DFT results

| Compound | Symmetry | Functional | Remark | Result |
|---|---|---|---|---|
| LiCrVO<sub>4</sub> | Imma | r2SCAN+U | the magnetic order is undecided | largest atomic moment 2.40 μB; magnetisation 0.00 T; lead of parallel spins over the best other order -16 meV per magnetic atom |
| Y<sub>4</sub>Ga<sub>2</sub>SiSb | Cmcm | r²SCAN | the magnetic order is undecided | largest atomic moment 0.11 μB; magnetisation 0.04 T; size of the spin polarisation at Fermi level 8 % |
| La<sub>4</sub>FeIr<sub>5</sub> | Pmna | r²SCAN | - | largest atomic moment 2.93 μB; magnetisation 0.00 T; size of the spin polarisation at Fermi level 0.00 %; lead of parallel spins over the best other order -32 meV per magnetic atom |
| CaY<sub>8</sub>Mn<sub>7</sub>O<sub>24</sub> | P-1 | r2SCAN+U | - | largest atomic moment 3.37 μB; magnetisation 0.68 T; lead of parallel spins over the best other order 6 meV per magnetic atom |
| InMoAs<sub>22</sub>Te<sub>12</sub>Se<sub>24</sub> | Pm | r2SCAN+rVV10 | - | largest atomic moment 1.98 μB; magnetisation 0.00 T; lead of parallel spins over the best other order -5 meV per magnetic atom |
| LiMn<sub>11</sub>Ge<sub>11</sub>O<sub>32</sub>(CO<sub>4</sub>) | P1 | HSE06 | the magnetic order is undecided | largest atomic moment 4.23 μB; magnetisation 0.07 T; lead of parallel spins over the best other order -20 meV per magnetic atom |
| MnTa<sub>12</sub>Mo<sub>11</sub>O<sub>48</sub> | Fmmm | r2SCAN+U | the magnetic order is undecided | largest atomic moment 3.39 μB; magnetisation 0.01 T; lead of parallel spins over the best other order -64 meV per magnetic atom |
| V6MoSe14 | Cm | r2SCAN+D4 | the magnetic order is undecided | largest atomic moment 1.04 μB; magnetisation 0.00 T; lead of parallel spins over the best other order -1 meV per magnetic atom |
| Ca<sub>2</sub>Mn<sub>2</sub>N<sub>3</sub> | C2/m | r²SCAN | - | largest atomic moment 2.84 μB; magnetisation 0.00 T; size of the spin polarisation at Fermi level 0.00 %; lead of parallel spins over the best other order -410 meV per magnetic atom |
| Sr<sub>2</sub>RuO<sub>4</sub> (distrontium ruthenate) | Pbam | r²SCAN | - | largest atomic moment 1.14 μB; magnetisation 0.00 T; lead of parallel spins over the best other order -33 meV per magnetic atom |
| Hg10GeTcSe4S8 | P1 | r2SCAN+rVV10 | - | largest atomic moment 2.99 μB; lead of parallel spins over the best other order -17 meV per magnetic atom |
| Mn<sub>2</sub>Pd<sub>5</sub>Pb | C2/m | r²SCAN | - | largest atomic moment 4.16 μB; magnetisation 0.00 T; size of the spin polarisation at Fermi level 17 %; lead of parallel spins over the best other order -129 meV per magnetic atom |
| HfTiCu | P63/mmc | r²SCAN | - | largest atomic moment 0.65 μB; magnetisation 0.33 T; size of the spin polarisation at Fermi level 29 %; lead of parallel spins over the best other order 20 meV per magnetic atom |
| CaCuF<sub>4</sub> | I4/mcm | r2SCAN+rVV10 | - | largest atomic moment 0.77 μB; magnetisation 0.00 T; lead of parallel spins over the best other order -2 meV per magnetic atom |
| Ti<sub>2</sub>TaOs<sub>2</sub>Ag<sub>2</sub> | I4/mmm | r²SCAN | the magnetic order is undecided | largest atomic moment 0.27 μB; magnetisation 0.07 T; size of the spin polarisation at Fermi level 29 %; lead of parallel spins over the best other order 1 meV per magnetic atom |
| Fe3Pt2Ga | Immm | r²SCAN | - | largest atomic moment 3.16 μB; magnetisation 1.32 T; size of the spin polarisation at Fermi level 35 %; lead of parallel spins over the best other order 35 meV per magnetic atom |
| CoGeTeO<sub>6</sub> | P4<sub>2</sub>nm | r²SCAN | - | largest atomic moment 2.55 μB; magnetisation 0.00 T; size of the spin polarisation at Fermi level 0.00 %; lead of parallel spins over the best other order -8 meV per magnetic atom |
| K<sub>6</sub>MnSe<sub>4</sub> | P6<sub>3</sub>mc | r2SCAN+rVV10 | - | largest atomic moment 4.29 μB; magnetisation 0.00 T; lead of parallel spins over the best other order -1 meV per magnetic atom |
| CaFe<sub>4</sub>Ga<sub>2</sub> | P4<sub>2</sub>/mnm | r²SCAN | - | largest atomic moment 2.74 μB; magnetisation 1.08 T; size of the spin polarisation at Fermi level 21 %; lead of parallel spins over the best other order 8 meV per magnetic atom |
| Ca₂Co₂₀CuB₆ | Fm-3m | r²SCAN | - | largest atomic moment 1.70 μB; magnetisation 1.11 T; size of the spin polarisation at Fermi level 63 %; lead of parallel spins over the best other order 79 meV per magnetic atom |
| Sr6Mo5O20(AsO4) | P-1 | r²SCAN | the magnetic order is undecided | largest atomic moment 0.49 μB; magnetisation 0.02 T; lead of parallel spins over the best other order 0.0 meV per magnetic atom |
| La<sub>3</sub>Ni | Pnma | r²SCAN | the magnetic order is undecided | largest atomic moment 0.04 μB; magnetisation 0.04 T; size of the spin polarisation at Fermi level 12 % |
| Ca3Mg21Mn4O32 | Cmmm | r2SCAN+U | - | largest atomic moment 2.66 μB; magnetisation 0.00 T; lead of parallel spins over the best other order -2 meV per magnetic atom |
| ScZr<sub>2</sub>V<sub>3</sub>N<sub>3</sub> | Pmm2 | r²SCAN | - | largest atomic moment 1.01 μB; magnetisation 0.01 T; size of the spin polarisation at Fermi level 4 % |
| TaVO4 | I-4m2 | HSE06 | - | largest atomic moment 1.54 μB; magnetisation 0.00 T; lead of parallel spins over the best other order -1 meV per magnetic atom |
| Li<sub>4</sub>SrCu<sub>3</sub>F<sub>12</sub> | Im-3 | r²SCAN | the magnetic order is undecided | largest atomic moment 0.76 μB; magnetisation 0.17 T; lead of parallel spins over the best other order 0.0 meV per magnetic atom |
| CdPd<sub>7</sub>BrF<sub>15</sub> | R3 | r2SCAN0 | - | largest atomic moment 1.52 μB; magnetisation 0.07 T; lead of parallel spins over the best other order -35.8 meV per magnetic atom |
| Ag<sub>4</sub>TiSn<sub>3</sub>Te<sub>8</sub> | R-3m | r²SCAN | the magnetic order is undecided | largest atomic moment 0.81 μB; magnetisation 0.02 T; size of the spin polarisation at Fermi level 3 %; lead of parallel spins over the best other order 2 meV per magnetic atom |
| IrTa3Sb12O32 | P1 | r²SCAN | the magnetic order is undecided | largest atomic moment 0.77 μB; magnetisation 0.04 T |
| GdFe15InSi15O48 | P1 | r2SCAN+U | the magnetic order is undecided | largest atomic moment 6.80 μB; magnetisation 0.06 T; lead of parallel spins over the best other order -1 meV per magnetic atom |
| MgV<sub>2</sub>Si<sub>4</sub>O<sub>10</sub>(OH)F | P1 | r2SCAN+U | - | largest atomic moment 2.22 μB; magnetisation 0.00 T; lead of parallel spins over the best other order -113 meV per magnetic atom |
| Sc<sub>2</sub>HfFe<sub>5</sub>Co | P-3m1 | r²SCAN | - | largest atomic moment 2.61 μB; magnetisation 0.93 T; size of the spin polarisation at Fermi level 8 %; lead of parallel spins over the best other order 59 meV per magnetic atom |